First-principles data

With r2SCAN, we obtain for Ru at the Σ5 (001) twist grain boundary in fcc Cu (substituted for Cu where the boundary is most open, one solute atom per 0.64 nm² of grain boundary) (remark: this method missed its lab check) an energy of the segregated solute minus that of the solute on a substitutional site in bulk Cu of -0.08 eV.